DFT results

compound  system  functional  remark  anisotropic component (A∥ − A_iso)/2 of the ⁹¹Zr hyperfine tensor [MHz]
monoclinic zirconia  Zr vacancy (V_Zr), charge -3, spin 1/2, about C1 symmetry, nucleus: Zr with 7 O at 1.96 to 2.32 Å, 4.68 Å from the atom with the most spin  PBEsol on HSE06 geometries  this charge is never the stable one; the isotropic part lacks core polarization  -0.58